Within r²SCAN, the (0 0 1) surface of CaZn9Si2 (space group I4_1/amd) is found to have a work function of 4.27 eV.
The (10-11) surface of CsIn2Sb2 (space group P-3m1) was studied in r2SCAN+rVV10, where its surface energy equals 0.39 J/m².